Simulation summary

tetragonal ordered AlP0.75As0.25 (space group #115) by DFT (PBEsol) → transverse acoustic velocity v_T in polycrystalline form 4.021 km/s, θ_D^el 482.4 K
rhombohedral MgB2GeO6 (space group #148) by DFT-LDA (remark: doubtful: it includes the strain energy of another functional's geometry) → E_form -2.62 eV atom⁻¹
rhombohedral SrNiF6 (space group #166), at 4 GPa by M11 → calculated minimum direct band gap 9.698 eV
rhombohedral ordered CdSe0.5Te0.5 (space group #166) by DFT-LDA → DOS near E_F (about ±0.2 eV) 0.368 states/eV per atom
Cu5SbTe2 (space group I4/mmm) by DFT-LDA (remark: doubtful: it includes the strain energy of another functional's geometry) → E_form 0.06 eV atom⁻¹
Ba2GaNbO6 (space group Fm-3m), -1.5% biaxial strain in the (111) plane by DFT (PBEsol) → cell volume per atom 12.7 Å^3/atom
trigonal PdAu (space group #164) by HSE06 hybrid DFT → calculated bandgap energy 0.00 eV
D022 NbPd3 (space group #139), -1% biaxial strain in the (110) plane by PET-OMat-S (machine-learned potential) (remark: without LO-TO splitting) → ω_max(Γ) 208 cm⁻¹